amorphous SiO2 with an OH coverage of 4.1 nm⁻², etch step (*O)2SiF(OH) + H2O(g) → (*O)SiF(OH)2 + *OH (H2O breaking the Si-O back bond), reactant-state bonds at one Si centre: r(Si–F) = 1.59 Å, r(Si–O) = 1.59/1.61/1.63 Å, cell area = 1.45 nm² by transition-state theory on ωB97M-V//r2SCAN+rVV10 with a CCSD(T) cluster correction (remark: r2SCAN+rVV10 missed its lab check on barriers; one patch of a glass that a learned potential made; one site of one small amorphous model; the reference surface relaxed to a lower form; the surface is metastable, as it has a lower form) → log10 of the reaction rate per free site (s⁻¹) from the gas at 1 Torr and 250 °C -6.2, log10 of the reaction rate per free site (s⁻¹) from the gas at 1 Torr and 600 °C -2.9, log10 of the rate coefficient in s⁻¹ for crossing the activation barrier from the adsorbed state, 25 °C -13.4, log10 of the rate coefficient in s⁻¹ for crossing the activation barrier from the adsorbed state, 250 °C -2.6, log10 of the rate coefficient in s⁻¹ for crossing the activation barrier from the adsorbed state, 600 °C 3.2
Si(110)-Cl surface, reaction H(g) + Cl* → HCl(g) (abstraction by a radical) at a surface Si atom, surface cell area 1.25 nm² by transition-state theory on HSE06-D3(BJ)//r2SCAN+rVV10 with a ωB97M-V cluster correction (remark: r2SCAN+rVV10 missed its lab check on barriers; includes the strain of a crowded layer) → log10 of the reaction rate per free site in s⁻¹ from the gas at 1 Torr and 400 °C 2.2, log10 of the reaction rate per free site in s⁻¹ from the gas at 1 Torr and 600 °C 3.1, log10 of the reaction rate per free site in s⁻¹ from the gas at 1 Torr and 800 °C 3.6, log10 of the reaction rate per free site in s⁻¹ from the gas at 1 Torr and 1000 °C 4.0
clean Si(001)-(2×1) surface, reaction Ge2H6(g) → Ge2H5* + H* (dissociative adsorption; Ge2H5 goes to the Ge atom and H to the Si atom) at neighbouring atoms of two dimers in one row (bare Si and bare Ge), surface cell area 2.36 nm² by transition-state theory on rev-vdW-DF2//r2SCAN+rVV10 (remark: r2SCAN+rVV10 missed its lab check on barriers) → log10 of the reaction rate per free site in s⁻¹ from the gas at 1 Torr and 400 °C 3.2, log10 of the reaction rate per free site in s⁻¹ from the gas at 1 Torr and 600 °C 2.7, log10 of the reaction rate per free site in s⁻¹ from the gas at 1 Torr and 800 °C 2.4, log10 of the reaction rate per free site in s⁻¹ from the gas at 1 Torr and 1000 °C 2.3, lg(k/s⁻¹), adsorbed state → TS, at 400 °C 9.8, lg(k/s⁻¹), adsorbed state → TS, at 600 °C 10.2